DFT results

monoclinic LiLaC$_2$O$_6$ (C2/c)
functional: DFT-r2SCAN
average Bader charge of Li: 0.90 e
average Bader charge of La: 2.33 e
average Bader charge of C: 2.39 e
average Bader charge of O: -1.33 e

tetragonal AgNi$_4$La$_2$P$_3$ (P$\bar{4}$m2)
functional: DFT-r2SCAN
average Bader charge of La: 1.56 e
average Bader charge of Ni: -0.08 e
average Bader charge of Ag: -0.21 e
average Bader charge of P: -0.87 e

Sc5Co4Si10 (P4/mbm)
functional: DFT-r2SCAN
average Bader charge of Sc: 1.56 e
average Bader charge of Co: -1.16 e
average Bader charge of Si: -0.32 e

orthorhombic V$_2$Pt$_3$Se$_8$ (Pbam)
functional: DFT-r2SCAN
average Bader charge of Pt: -0.04 e
average Bader charge of V: 1.43 e
average Bader charge of Se: -0.34 e